MoZrTi2O8 in P422 by PBEsol+DMFT -> max. long-lived d moment (PM state) 1.800 μ_B, instantaneous d-shell moment (maximum over sites) 2.155 μ_B
TaCoSe₂ in P2₁/c, under an applied pressure of 6 GPa by PBEsol+DMFT -> max. long-lived d moment (PM state) 0.265 μ_B, instantaneous d-shell moment (maximum over sites) 1.442 μ_B, effective mass enhancement 1.374
SrCaFeGeO₆ in F4̄3m, lattice parameters set to SrCaFeSnO₆ values by PBEsol+DMFT -> max. long-lived d moment (PM state) 3.948 μ_B, instantaneous d-shell moment (maximum over sites) 4.087 μ_B
Co3Al2 in R-3m by PBEsol+DMFT -> max. long-lived d moment (PM state) 0.454 μ_B, instantaneous d-shell moment (maximum over sites) 1.449 μ_B, effective mass enhancement 1.790
CrFeCo₄Al₂ in R3̄m by PBEsol+DMFT -> max. long-lived d moment (PM state) 2.524 μ_B, instantaneous d-shell moment (maximum over sites) 2.921 μ_B
Ni₇Pb in P6̄m2 by PBEsol+DMFT -> max. long-lived d moment (PM state) 0.357 μ_B, instantaneous d-shell moment (maximum over sites) 1.046 μ_B, effective mass enhancement 2.142
CdMoN₂ in P6₃mc by PBEsol+DMFT -> max. long-lived d moment (PM state) 0.000 μ_B, instantaneous d-shell moment (maximum over sites) 1.668 μ_B, effective mass enhancement 1.042
FeIr2Al4 in I4/mmm by PBEsol+DMFT -> max. long-lived d moment (PM state) 0.272 μ_B, instantaneous d-shell moment (maximum over sites) 1.656 μ_B, effective mass enhancement 1.260
nickel trialuminide (NiAl₃) in Pmmm by PBEsol+DMFT -> max. long-lived d moment (PM state) 0.039 μ_B, instantaneous d-shell moment (maximum over sites) 0.980 μ_B, effective mass enhancement 1.099
Fe₂Pt₂PdNi₂ in C2/m by PBEsol+DMFT -> max. long-lived d moment (PM state) 2.563 μ_B, instantaneous d-shell moment (maximum over sites) 2.798 μ_B
Ru₄Ag₂CuNi₅ in Cm, Cm-type order, 44% pairs of dissimilar atoms by PBEsol+DMFT -> max. long-lived d moment (PM state) 0.555 μ_B, instantaneous d-shell moment (maximum over sites) 1.639 μ_B, effective mass enhancement 1.668
MoCo₄Pt in F4̄3m, under biaxial strain of +1% in the (001) plane by PBEsol+DMFT -> max. long-lived d moment (PM state) 0.502 μ_B, instantaneous d-shell moment (maximum over sites) 1.800 μ_B, effective mass enhancement 1.701